DFT results

[r2SCAN] rhombohedral LuSiO (space group R-3m): bulk modulus = 119 GPa
[r2SCAN+U] MgInO2 (space group R-3m): bulk modulus = 106 GPa
[r2SCAN+rVV10] orthorhombic La2Se2S (space group Pnma): bulk modulus = 67 GPa
[r2SCAN+rVV10] tetragonal BaLa5Te6 (space group P4/nmm): bulk modulus = 54 GPa